DFT results

| crystal | space group | theory | remark | energy of formation [eV per atom] | measured |
|---|---|---|---|---|---|
| monoclinic KSeO<sub>2</sub>F | P2<sub>1</sub>/m | DFT-HSE06 | - | -1.56 | - |
| orthorhombic MgZn<sub>3</sub>Se<sub>2</sub>Te<sub>2</sub> | Amm2 | vdW-DF3-opt1 | - | -0.63 | - |
| rhombohedral CaPdO<sub>3</sub> | R-3 | AM05 | doubtful: it includes the strain energy of another functional's geometry | -1.42 | - |
| tetragonal LaTi<sub>2</sub>InC | P4/mmm | DFT-HSE06 | - | -0.27 | - |
| ScPtAs | F-43m | DFT-HSE06 | - | -1.35 | - |
| monoclinic Al<sub>2</sub>S<sub>3</sub> | Cc | r2SCAN+rVV10 | - | -1.31 | Al2S3 (P61): formation enthalpy -172.9 kcal/mol, or -1.5 eV/atom (298 K, combustion microbomb calorimetry) |
| Ga7P2Bi4Sb | R3m | MACE-MPA-0 (machine-learned potential) | - | -0.07 | - |
| rhombohedral AgRhS<sub>2</sub> | R3m | DFT-HSE06 | - | -0.51 | - |
| NaH2I | P21/m | r2SCAN+D4 | - | -0.80 | - |
| cubic Pd<sub>2</sub>LiSn | Fm-3m | DFT-PBEsol | - | -0.67 | - |
| monoclinic GeSi<sub>4</sub> | C2/m | WC | doubtful: it includes the strain energy of another functional's geometry | 0.01 | - |
| tetragonal CaZnAl | P4/nmm | vdW-DF-cx | - | -0.27 | - |
| tetragonal Ta<sub>2</sub>NbIn | P4/mmm | MACE-MPA-0 (machine-learned potential) | - | 0.06 | - |
| cubic HgHfF<sub>6</sub> | Fm-3m | DFT-HSE06 | - | -3.08 | - |
| CuAgHgI4 | I-4 | SevenNet-l3i5 (machine-learned potential) | - | -0.37 | - |
| tetragonal AgAlSnS<sub>4</sub> | I-4 | DFT (LDA) | - | -0.68 | - |